Simulation summary

r²SCAN+rVV10 run on tetragonal ordered InAs0.8P0.2 [I-4] finished: magnetization M = 0.00 Bohr magnetons per atom
DFT-r2SCAN run on monoclinic NbAg2SbO6 [C2], (001) surface finished: specific surface energy = 0.22 J/m²
DFT-r2SCAN run on NbV2C [Cmcm], (130) surface finished: E_vac − EF = 4.40 eV
r²SCAN+U run on monoclinic Ni2Rb2O5 [C2] finished: magnetization M = 0.00 Bohr magnetons per atom
r²SCAN+rVV10 run on orthorhombic Ti3CSb [Cmcm] finished: formation energy = -0.80 eV/atom
r²SCAN+rVV10 run on orthorhombic ZrSbF7 [Cmme] finished: formation energy = -3.32 eV/atom
DFT-HSE06 run on orthorhombic GaZnTe2I [C2221] finished: computed energy band gap = 1.89 eV
DFT-r2SCAN run on monoclinic In9B [P21/m] finished: volume = 24.6 Å³/atom
r²SCAN+rVV10 run on monoclinic SbBSeS3 [P21/c] finished: density = 3.57 g/cm3, E_hull (compound itself excluded from the hull) = 38 meV/atom, cohesive energy (E_coh) = 3.82 eV/atom
derived from the RPA on formation and cohesion (on r²SCAN's orbitals) run on orthorhombic NiCuF7 [Imma] finished: random-phase approximation (RPA) formation energy E_f normalized per F atom = -1.65 eV
DFT-r2SCAN run on NdYSc2O6 [Pmc21] (remark: 4f moments left out) finished: magnetization M = 0.00 Bohr magnetons per atom
DFT-r2SCAN run on CrSnSe2 [I4/mmm] finished: magnetization M = 0.00 Bohr magnetons per atom
r²SCAN+rVV10 run on tetragonal SnCu4Te4 [P-4] finished: magnetization M = 0.00 Bohr magnetons per atom
DFT-r2SCAN run on CoPd5Ge3 [Pmm2] finished: shear elastic modulus = 39 GPa, elastic modulus (E) = 108 GPa
DFT-HSE06 run on trigonal InGeRuO6 [P-31c] finished: computed direct band gap = 2.45 eV
r²SCAN+U run on orthorhombic aluminum tungstate finished: shear elastic modulus = 42 GPa, elastic modulus (E) = 100 GPa
the RPA on formation and cohesion (on r²SCAN's orbitals) run on orthorhombic IrTiSi [Pnma] finished: cohesive energy in the random-phase approximation = 6.41 eV/atom
DFT-r2SCAN run on tetragonal ZnPd5CoS2 [I-4m2] finished: site magnetic moment (max.) = 1.74 μ_B, magnetization = 0.00 T, modulus of the electron spin polarization P(EF) = 0.00 %, energy advantage of parallel spin alignment over the best alternative arrangement = -84 meV per magnetic atom
DFT-PBEsol run on Co3Ni3C [P31m] finished: magnetization M = 0.62 Bohr magnetons per atom
DFT-HSE06 run on PbHfO4 [P2/c] finished: computed energy band gap = 3.18 eV
DFT-r2SCAN run on Ir3Cu5 [R-3m] finished: density = 14.50 g/cm3, E_hull (compound itself excluded from the hull) = 55 meV/atom, cohesive energy (E_coh) = 5.05 eV/atom, density of states at the Fermi level = 0.61 per eV per atom
DFT-HSE06 run on rutile-type zirconium dioxide finished: computed energy band gap = 5.25 eV; vs experiment: ZrO2 (phase not stated): band gap 5.8 eV (indirect)
r²SCAN+rVV10 run on orthorhombic BiAl5P4 [Pca21] finished: formation energy = -0.53 eV/atom
DFT-HSE06 run on monoclinic RuBaF5 [P21/c] finished: computed energy band gap = 2.65 eV
the RPA on formation and cohesion (on r²SCAN's orbitals) run on LaCoSi2 [R-3m] (remark: from ferromagnetic hcp Co) finished: RPA energy of formation ΔEf = -0.67 eV/atom
DFT-r2SCAN run on tetragonal CoTi2Zr [P4/mmm] finished: volume = 16.6 Å³/atom
DFT-r2SCAN run on HgGa6GeAs8 [F-43m], (210) surface finished: specific surface energy = 0.72 J/m²
DFT-r2SCAN run on beta-Nb2C [P-31m], (11-21) surface finished: E_vac − EF = 4.30 eV
DFT-r2SCAN run on YThCrCoSi4 [Pmmn], (010) surface finished: E_vac − EF = 3.94 eV
G0W0 with the Bethe-Salpeter equation (from r²SCAN) run on triclinic BeMg2Si3N6 [P1] (remark: estimated for the indirect exciton, with the direct one at 6.57 eV) finished: computed Eg^opt (G0W0+BSE) = 6.33 eV
r²SCAN+rVV10 run on Tl3In2O5(OH)5 [Pnma] finished: formation energy = -1.21 eV/atom
DFT-HSE06 run on orthorhombic CuSr4O5 [Cmcm] finished: site magnetic moment (max.) = 0.67 μ_B, magnetization = 0.00 T